First-principles data

## IrCuAl$_{2}$ [#67], neutral Cu on the Al site (Cu$_{\mathrm{Al}}$) (14-fold site), supercell size: 32 atoms, reference: pure elements
vdW-DF2 results
defect formation enthalpy ΔH$_{f}$: 1.13 eV

## ZrRh$_{8}$Sb$_{2}$ [#71], neutral Sb monovacancy (V$_{\mathrm{Sb}}$), supercell size: 33 atoms, reference: pure elements
DFT-r2SCAN results
defect formation enthalpy ΔH$_{f}$: 4.08 eV

## Ti3CoPd2 [P4/mmm], neutral Ti-on-Pd antisite, 24-atom cell, from the pure elements
AM05 results
remark: doubtful: it includes the strain energy of another functional's geometry
defect formation enthalpy ΔH$_{f}$: 1.38 eV

## EuFe2P2 [I4/mmm], neutral P vacancy, 25-atom cell, from the pure elements
DFT-r2SCAN results
remark: doubtful: it includes the strain energy of another functional's geometry
defect formation enthalpy ΔH$_{f}$: 3.70 eV